Calculated properties

Within r2SCAN+rVV10, GaAl4N5 (space group Immm) is found to have an electron band mass of 0.55 m₀.

Within mBJ, LaYBiSc3O9 (space group Cm) (remark: doubtful) is found to have an electron band mass of 2.44 m₀.

Within PBEsol+DMFT, the AsRhV (100) surface (space group Pnma) (9.1 Å thick film) is found to have a maximum dynamically screened moment of a d shell in the paramagnetic state of 0.736 Bohr magnetons, a largest unscreened (instantaneous) d-shell local moment of 2.076 Bohr magnetons and a quasiparticle mass enhancement factor m*/m_b of 1.461.

Within SevenNet-0 (machine-learned potential), In5P3As2 (space group R-3m) is found to have a volume of 22.1 A^3/atom.

Pd substituting for Cu in Au3Cu (space group Pm-3m) (1 in 8) was studied in r²SCAN, where its DOS within ~0.4 eV of E_F equals 0.277 states/eV per atom.

A neutral O interstitial defect (O_i) in Fr2Se3 (space group Cc) (selenium-rich, 30 atoms/cell) was studied in HSE (remark: doubtful: it includes the strain energy of another functional's geometry), where its formation enthalpy equals -1.06 eV.

Within mTASK, the I5Na4Tl (100) surface (space group Immm) (9.1 Å thick film) is found to have a VBM depth below vacuum of 5.38 eV.

A W dopant on a Mo site (W_Mo) (site 1 of 2) in Mo2S8TaZr (space group Pmm2) (on 1 of 4 sublattice sites) was studied in r2SCAN+D3(BJ), where its substitution energy E_sub equals 0.14 eV.

A neutral vacancy on the Sr sublattice (V_Sr) in Ga4PtSr2Zn3 (space group P-4m2) (30-atom simulation cell) was studied in r²SCAN, where its DOS within ~0.4 eV of E_F equals 0.402 states/eV per atom.

A slab model of the (110) surface of AuCuMgY (thickness of about 7 Å, with substitution of the outermost Au by Pd) was studied in HSE (remark: doubtful), where its work function Φ equals 3.23 eV.

AlPdZr2 (space group P4/mmm) was studied in MACE-MPA-0 (machine-learned potential) (remark: without LO-TO splitting), where its maximum zone-center phonon frequency (no LO-TO splitting) equals 263 cm-1.

Within GGA-PBEsol, a neutral Si self-interstitial (Si_i) in Ba2Pt3Si4Zn (space group P-4m2) (30 atoms per supercell, pure elements as reference) (remark: doubtful) is found to have a formation enthalpy of 1.18 eV.

Within r²SCAN, CdLaMg (space group Cmcm) is found to have a mean bond length at the Cd site for 14-fold coordination of 3.572 angstrom.

Within r²SCAN, the CoMgO3 (0001) surface (space group R-3) (9.0 Å thick film) is found to have a work function Φ of 7.30 eV.

Within HSE, a neutral Ga antisite on the Cr site (Ga_Cr) in Al2CrGa (space group I4/mmm) (32-atom simulation cell) is found to have a DOS within ~0.4 eV of E_F of 0.258 states/eV per atom, a spin polarization near the Fermi level of 3.75 %, a cell spin magnetic moment of 3.764 Bohr magnetons and a largest on-site spin moment of 3.355 Bohr magnetons.

the BaPPd (11-20) surface (space group P-6m2) (6.2 Å thick film) was studied in r²SCAN, where its surface energy σ equals 0.88 J/m^2.